Simulation summary

When neutral antisite Ge on the Au sublattice in ZrAuGe2 (P4/mmm) (32 atoms per supercell, pure elements as reference) is calculated with hybrid DFT (HSE06) (remark: doubtful: it includes the strain energy of another functional's geometry), the defect formation energy is 0.81 eV.

When a neutral Zn vacancy in Ni9ZnSi2 (P4/mmm) (48 atoms per supercell, pure elements as reference) is calculated with DFT (r2SCAN), the defect formation energy is 2.40 eV.

We ran rVV10 on a neutral Br vacancy in SbSBr (C2/m) (36-atom cell, from the pure elements) and found that its defect formation energy is 2.46 eV.

When neutral antisite Rh on the Pt sublattice in RuRhPtAl3 (Amm2) (24 atoms per supercell, pure elements as reference) is calculated with DFT (PBEsol), the defect formation energy is -0.16 eV.

When a neutral Cu interstitial in BaTlO6I (P312) (27-atom cell, from the pure elements) is calculated with DFT (PBEsol) (remark: doubtful: a label or description may not fit the structure that was computed), the defect formation energy is 0.89 eV.

When neutral antisite Te on the Mo sublattice (site 2 of 3) in TaMo3Se7Te (P3m1) (36 atoms per supercell, pure elements as reference) is calculated with rVV10, the defect formation energy is 4.28 eV.

We ran DFT (PBEsol) on a neutral Sr vacancy (18-fold site) in SrPt5Sb (P-1) (42-atom cell, from the pure elements) and found that its defect formation energy is 4.33 eV.

When a neutral Ru-on-Ti antisite (site 1 of 3) in Ti5TaRu6 (Immm) (24-atom cell, from the pure elements) is calculated with DFT (r2SCAN), the defect formation energy is 2.75 eV.

When a neutral Mn-on-Au antisite (site 2 of 3) in MnAu7 (I4/mmm) (32-atom cell, Au-rich) is calculated with SOGGA (remark: doubtful: it includes the strain energy of another functional's geometry), the defect formation energy is 0.01 eV.

When neutral antisite Tl on the I sublattice (site 1 of 2) in K2ScTlI6 (R3) (30 atoms per supercell, pure elements as reference) is calculated with DFT (r2SCAN) (remark: doubtful: it includes the strain energy of another functional's geometry), the defect formation energy is 3.29 eV.

We ran hybrid DFT (HSE06) on neutral antisite Cu on the Al sublattice in PtCu2Al (C2/m) (36 atoms per supercell, pure elements as reference) (remark: doubtful: it includes the strain energy of another functional's geometry) and found that its defect formation energy is 1.10 eV.

When a neutral Zn vacancy in Pt2CuZn (R-3m) (36 atoms per supercell, pure elements as reference) is calculated with r²SCAN+SOC (remark: doubtful: it includes the strain energy of another functional's geometry), the defect formation energy is 0.93 eV.